## clean Mo(110) surface, reaction TaCl5 → TaCl4* + Cl* at a full inhibitor layer of (dimethylamino)trimethylsilane (bound by SiMe3(NMe2) → SiC5H14N* + ½ H2; 2.0 per nm²), slab cell with a surface area of 1.54 nm²
optB88-vdW//r2SCAN+rVV10 results
remark: not checked against measurements; the inhibitors move aside, over an unknown barrier; the top may be a constrained point on the way into the layer
transition-state energy relative to the separated reactants: -0.57 eV

## the gas-phase reaction PH2(tBu) + NH3 → PH(tBu)(NH2) + H2
transition-state theory on PBE0-D3(BJ) results
remark: not checked against measurements; the barrier from the reactants' complex may be much higher
base-10 logarithm of the per-molecule reaction rate in s⁻¹ at 200 °C and p(co-reactant) = 100 Pa: -23.7
base-10 logarithm of the per-molecule reaction rate in s⁻¹ at 300 °C and p(co-reactant) = 100 Pa: -19.2
base-10 logarithm of the per-molecule reaction rate in s⁻¹ at 400 °C and p(co-reactant) = 100 Pa: -16.0

## clean Ir(111) surface, C atom (in C5H5Ru; bonded to H, 2 C and Ru; one of 5 alike) of the adsorbed product of the step RuCp2 → Ru(C5H5)* + C5H5*, coverage = 0.98/nm2
r2SCAN+rVV10 results
remark: the product may have lower forms
r(C-H): 1.08 Å
minimum C–C bond length: 1.42 Å
largest bonded C–C distance: 1.43 Å
r(C-Ru): 2.23 Å
z coordinate relative to the highest non-hydrogen atom of the slab without adsorbate: 3.8 Å

## reaction Al(N(CH3)2)3Cl* → Al(N(CH3)2)2Cl* + N(CH3)2* on Al-terminated γ-TiAl(110)
harmonic transition-state theory on r2SCAN+rVV10//rev-vdW-DF2 results
remark: the same calculation in rev-vdW-DF2 missed its lab check on barriers; the slab's lower magnetic state isn't used
log10(k$_{1}$/s⁻¹), forward step, T = 200 °C: 6.8
log10(k$_{1}$/s⁻¹), forward step, T = 300 °C: 7.9
log10(k$_{1}$/s⁻¹), forward step, T = 400 °C: 8.7
log10 of the reverse rate constant in s⁻¹ at 300 °C, per site at unit coverages: 2.1

## gas-phase dissociative ionization e⁻ + Co(MeCp)(CO)2 → Co(MeCp)(CO) + CO⁺ + 2 e⁻
PBE0-D3(BJ)//ωB97X-D3(BJ) results
remark: not checked against measurements; the double hybrid and the other functionals disagree
reaction threshold energy from thermochemistry at 0 K: 15.38 eV

## amorphous phase of SiO$_{2}$, one NH3 molecule, energetically preferred site in one glass model, centered 2.22 Å from the nearest atom of the unperturbed network, closest approach N–Si at 2.02 Å
PBE0-D3(BJ) on r2SCAN+rVV10 geometries results
remark: not checked against measurements; a learned potential made the glass
solution energy (relative to the free gas, negative if bound): -0.63 eV

## amorphous indium gallium zinc oxide with an atomic ratio of In:Ga:Zn = 3:2:1, Ga atom (bonded to 4 O; to 5 O without the defect; 2.38 Å from the defect) at an O vacancy holding one H (charge +1; as H on metal; the missing O was bonded to 2 In and 2 Ga; nearest metals Ga at 2.1 Å, In at 2.2 Å, In at 2.2 Å, Ga at 2.4 Å and In at 3.5 Å)
DFT-r2SCAN results
remark: such values missed their lab check; a learned potential made the glass
⁷¹Ga QCC (C_Q): 27.1 MHz
EFG tensor asymmetry: 0.35

## amorphous InGaZnO4 of low density (5.24 g/cm³), O atom (neighbours In at 2.06 Å (which has 5 O), In at 2.06 Å (6 O), In at 2.14 Å (5 O), In at 2.64 Å (6 O)), defect-free, quenched sample 3, 1 eV broadening, energy scale calibrated to ZnO's measured peak
r2SCAN with half a core hole results
remark: not checked against measurements; a learned potential made the glass
maximum cross-section σ$_{max}$ of the 1st of 2 O K-edge absorption peaks: 1.10 Mb
cross section at the 2nd of 2 maxima in the O K-edge NEXAFS: 0.84 Mb